[r²SCAN] Al₃Te₂Se₂ (space group C2/m), under biaxial strain of +1.5% in the (100) plane, other dimensions fixed: N(E) within ~0.2 eV of EF = 0.222 states/eV per atom, ΔE vs. the undeformed cell = 3.982 meV per atom, average of the two in-plane principal stresses (tension taken as positive) = 1.713 GPa
[AM05+SOC] ThBi (space group R3̄m), +2% axial strain in the [0001] direction: N(E) within ~0.2 eV of EF = 1.073 states/eV per atom, average band velocity magnitude at EF = 5.428 10⁵ m/s
[GGA-PBEsol] Ni₃In₂ (space group P3̄m1), with the lattice vectors of Au₃In₂: N(E) within ~0.2 eV of EF = 1.172 states/eV per atom, degree of spin polarisation around EF = -29.52 %, largest on-site spin moment = 0.334 μB
[optB86b-vdW] ThFe₂Si₂ (space group I4/mmm), -3.6% strain along the [100] axis, no transverse cell relaxation: N(E) within ~0.2 eV of EF = 0.622 states/eV per atom
[r²SCAN+D3(BJ)+SOC] Mo₂TaNbAs₆ (space group Cm), pressurized to 3 GPa: N(E) within ~0.2 eV of EF = 0.420 states/eV per atom
[r²SCAN+D3(BJ)] Hf₂ZrO (space group Cc), ε_biax = -0.5% in the (001) plane: N(E) within ~0.2 eV of EF = 0.299 states/eV per atom, ΔE vs. the undeformed cell = 0.794 meV per atom, average of the two in-plane principal stresses (tension taken as positive) = -1.499 GPa
[rev-vdW-DF2] ZrSnSe₂Te₂ (space group P2/m): N(E) within ~0.2 eV of EF = 0.434 states/eV per atom, G_VRH = 11.54 GPa, Hill-averaged Young's modulus = 30.68 GPa, Poisson's ratio (Hill) = 0.329
[GGA-PBEsol] WCoCu (space group I4mm): N(E) within ~0.2 eV of EF = 0.675 states/eV per atom, average band velocity magnitude at EF = 1.768 10⁵ m/s
[r²SCAN] LaSc₂Si₄ (space group Immm), ε_biax = -1% in the (001) plane: N(E) within ~0.2 eV of EF = 0.408 states/eV per atom, ΔE vs. the undeformed cell = 2.859 meV per atom, average of the two in-plane principal stresses (tension taken as positive) = -2.332 GPa
[HSE] Mn3Fe2Co2 (space group R3m): N(E) within ~0.2 eV of EF = 0.832 states/eV per atom
[GGA-PBEsol] CaCuAsF (space group P4/nmm), -0.5% axial strain in the [100] direction: N(E) within ~0.2 eV of EF = 0.367 states/eV per atom, ΔE vs. the undeformed cell = 0.017 meV per atom, uniaxial stress (tension positive) = -0.359 GPa
[HSE] Co₂NiAl (space group Fm3̄m): N(E) within ~0.2 eV of EF = 0.342 states/eV per atom, degree of spin polarisation around EF = -22.56 %, largest on-site spin moment = 1.325 μB
[r²SCAN] C40 tantalum disilicide: N(E) within ~0.2 eV of EF = 0.328 states/eV per atom
[r²SCAN] Zr₄WN₄ (space group I4/m): N(E) within ~0.2 eV of EF = 0.193 states/eV per atom
[r²SCAN] L12 FePt₃ (space group Pm3̄m), pressurized to 5 GPa (remark: not the ground state): N(E) within ~0.2 eV of EF = 0.752 states/eV per atom, average band velocity magnitude at EF = 4.242 10⁵ m/s, degree of spin polarisation around EF = -26.47 %, largest on-site spin moment = 3.488 μB [experimental value: FePt3 (Pm-3m) at ambient pressure: ordered moment = 3.3 μB (for Fe)]
[MS-PBEl] 2H-tantalum diselenide (space group P6₃/mmc), +1.2% axial strain in the [11̄00] direction: N(E) within ~0.2 eV of EF = 0.787 states/eV per atom
[SG4] Ag₂Cu₂Al (space group Imm2), -2% axial strain in the [100] direction: N(E) within ~0.2 eV of EF = 0.273 states/eV per atom
[HSE] Al₄NbC₅ (space group I4/m), with the lattice vectors of Hf₄NbC₅: N(E) within ~0.2 eV of EF = 0.443 states/eV per atom
[WC] PtAl3 (space group P63/mmc) (remark: doubtful): N(E) within ~0.2 eV of EF = 0.464 states/eV per atom
[rev-vdW-DF2] NbSn₂S₆ (space group C2/m): N(E) within ~0.2 eV of EF = 0.231 states/eV per atom
[GGA-PBEsol] CaYAu2Sn2 (space group P-3m1), on the lattice of CaYCu2Sn2: N(E) within ~0.2 eV of EF = 0.442 states/eV per atom
[SG4] TiAg (space group P4/mmm): N(E) within ~0.2 eV of EF = 1.224 states/eV per atom, average band velocity magnitude at EF = 3.902 10⁵ m/s, G_VRH = 39.95 GPa, Hill-averaged Young's modulus = 108.4 GPa, single-crystal elastic constant C11 = 154.3 GPa, single-crystal elastic constant C12 = 112.1 GPa
[WC] FeCoPtNi (space group Pmmm): N(E) within ~0.2 eV of EF = 0.750 states/eV per atom, average band velocity magnitude at EF = 3.609 10⁵ m/s, degree of spin polarisation around EF = -34.88 %, largest on-site spin moment = 2.869 μB
[r²SCAN+D4] MgAu₂Ga (space group Fm3̄m): N(E) within ~0.2 eV of EF = 0.266 states/eV per atom, average band velocity magnitude at EF = 11.98 10⁵ m/s
[SCAN] HfVNi₄Si₄ (space group Cmmm): N(E) within ~0.2 eV of EF = 0.647 states/eV per atom
[rSCAN] Pb2HfNbO6 (space group Fm-3m): N(E) within ~0.2 eV of EF = 0.431 states/eV per atom
[DFT-LDA] InGe2Te3 (space group Immm), +1.5% biaxial strain in the (001) plane: N(E) within ~0.2 eV of EF = 0.386 states/eV per atom
[GGA-PBEsol] L12 PtNi3 (space group Pm-3m): N(E) within ~0.2 eV of EF = 1.631 states/eV per atom, average band velocity magnitude at EF = 2.540 10⁵ m/s, degree of spin polarisation around EF = -61.28 %, largest on-site spin moment = 0.680 μB, E_MAE (easy axis > 0) = 0.000 meV per atom, Ku = 0.000 MJ/m³
[r²SCAN] Ti₂Ag₃ (space group Cmcm): N(E) within ~0.2 eV of EF = 0.513 states/eV per atom, degree of spin polarisation around EF = -2.83 %, largest on-site spin moment = 1.001 μB
[r²SCAN+SOC] Hf₃Zr₃GeSi₂ (space group P6̄2m), ε_biax = +0.5% in the (112̄0) plane (remark: doubtful): N(E) within ~0.2 eV of EF = 0.502 states/eV per atom
[OFR2] Cr2Co3Cu (space group P4/mmm): N(E) within ~0.2 eV of EF = 1.125 states/eV per atom, degree of spin polarisation around EF = -26.43 %, largest on-site spin moment = 0.653 μB
[LAK] Mn₅GaAl₄ (space group P4/mmm): N(E) within ~0.2 eV of EF = 0.484 states/eV per atom, degree of spin polarisation around EF = -44.42 %, largest on-site spin moment = 3.493 μB